DFT results

rev-vdW-DF2 gives PhEt adsorbed on Mo(110) (PhEt: ethylbenzene) a ΔZPVE on adsorption of -0.11 eV, a sum of net atomic Bader charges over the adsorbate of -0.95 e, a work function change upon adsorption at one adsorbate per 1.12 nm² of -0.82 eV and a maximum harmonic vibrational wavenumber of the adsorbate of 3067 cm⁻¹.

rev-vdW-DF2 gives SiH3Cl adsorbed on the Ni/Si-terminated NiSi(111) surface a ΔZPVE on adsorption of 0.01 eV, a sum of net atomic Bader charges over the adsorbate of -0.03 e, a work function change upon adsorption at one adsorbate per 1.16 nm² of -0.20 eV and a maximum harmonic vibrational wavenumber of the adsorbate of 2194 cm⁻¹.

rev-vdW-DF2 gives Cu(Me-amd) adsorbed on Al-terminated θ-CuAl2(001) (Me-amd: N,N'-dimethylacetamidinate) (remark: some starts fell apart, so it may be short-lived) a ΔZPVE on adsorption of 0.1 eV, a sum of net atomic Bader charges over the adsorbate of -1.28 e, a work function change upon adsorption at one adsorbate per 1.46 nm² of -0.71 eV and a maximum harmonic vibrational wavenumber of the adsorbate of 3083 cm⁻¹.

rev-vdW-DF2 predicts that surface-bound SiH3I on silicon-terminated TaSi2(10-12) has a ΔZPVE on adsorption of 0.01 eV, a sum of net atomic Bader charges over the adsorbate of 0.04 e, a work function change upon adsorption at one adsorbate per 1.53 nm² of -0.54 eV and a maximum harmonic vibrational wavenumber of the adsorbate of 2192 cm⁻¹.

rev-vdW-DF2 gives cyclo[CH(CH(CH3)2)CH2CH2CH(CH3)CH2CH2] adsorbed on Ru(10-15) a ΔZPVE on adsorption of -0.12 eV, a sum of net atomic Bader charges over the adsorbate of -0.02 e, a work function change upon adsorption at one adsorbate per 1.69 nm² of -0.72 eV and a maximum harmonic vibrational wavenumber of the adsorbate of 3023 cm⁻¹.

rev-vdW-DF2 gives SiHI3 adsorbed on Si-terminated ZrSi2(021) (axes c < a < b) (remark: some starts fell apart, so it may be short-lived) a ΔZPVE on adsorption of 0 eV, a sum of net atomic Bader charges over the adsorbate of -0.13 e, a work function change upon adsorption at one adsorbate per 0.92 nm² of -0.86 eV and a maximum harmonic vibrational wavenumber of the adsorbate of 2132 cm⁻¹.

rev-vdW-DF2 predicts that AlH2Cp adsorbed on Al/Ir-terminated IrAl(110) (remark: a bond is so stretched that an adsorbate may be little more than its pieces) has a ΔZPVE on adsorption of 0.03 eV, a sum of net atomic Bader charges over the adsorbate of 0.09 e, a work function change upon adsorption at one adsorbate per 1.02 nm² of -0.73 eV and a maximum harmonic vibrational wavenumber of the adsorbate of 3071 cm⁻¹.

rev-vdW-DF2 predicts that H2/t-MoSi2(112) (Si-terminated) has a ΔZPVE on adsorption of 0.03 eV, a sum of net atomic Bader charges over the adsorbate of -0.02 e, a work function change upon adsorption at one adsorbate per 1.24 nm² of 0.00 eV and a maximum harmonic vibrational wavenumber of the adsorbate of 4260 cm⁻¹.

rev-vdW-DF2 predicts that Al(CH3CH(CH3)O)Cl2 adsorbed on the aluminum-terminated (110) surface of γ-phase TiAl has a ΔZPVE on adsorption of 0.01 eV, a sum of net atomic Bader charges over the adsorbate of -1.19 e, a work function change upon adsorption at one adsorbate per 1.37 nm² of 0.10 eV and a maximum harmonic vibrational wavenumber of the adsorbate of 3022 cm⁻¹.

rev-vdW-DF2 gives C2H4 adsorbed on the Rh(211) surface a ΔZPVE on adsorption of 0.03 eV, a sum of net atomic Bader charges over the adsorbate of -0.10 e, a work function change upon adsorption at one adsorbate per 1.07 nm² of -0.39 eV and a maximum harmonic vibrational wavenumber of the adsorbate of 3093 cm⁻¹.

rev-vdW-DF2 gives Ir(hfac)(CO)2 adsorbed on Ir(111) (hfac: hexafluoroacetylacetonate) a ΔZPVE on adsorption of -0.08 eV, a sum of net atomic Bader charges over the adsorbate of -0.62 e, a work function change upon adsorption at one adsorbate per 1.61 nm² of 0.28 eV and a maximum harmonic vibrational wavenumber of the adsorbate of 3047 cm⁻¹.

rev-vdW-DF2 gives Al(N(CH3)2)2Br adsorbed on Al/Sc-terminated Al3Sc(111) a ΔZPVE on adsorption of 0.04 eV, a sum of net atomic Bader charges over the adsorbate of -0.74 e, a work function change upon adsorption at one adsorbate per 1.16 nm² of -0.24 eV and a maximum harmonic vibrational wavenumber of the adsorbate of 3032 cm⁻¹.